Calculated properties

| crystal | symmetry | method | longitudinal wave speed cL in a polycrystal [km s⁻¹] | S-wave velocity of the polycrystalline material [km s⁻¹] | Debye temperature from elastic constants [K] |
|---|---|---|---|---|---|
| orthorhombic HfZrCr2Mo2 | Imm2, orthorhombic | HSE06 | 5.506 | 2.598 | 343.5 |
| Ti3MoCN | Imm2 | PBEsol | 7.605 | 4.247 | 606.0 |
| cubic HfAuAl | F-43m, cubic | PET-OMat-S (machine-learned potential) | 4.243 | 2.145 | 261.0 |
| Ba4Pt | Pm-3m | SevenNet-0 (machine-learned potential) | 2.272 | 0.959 | 86.13 |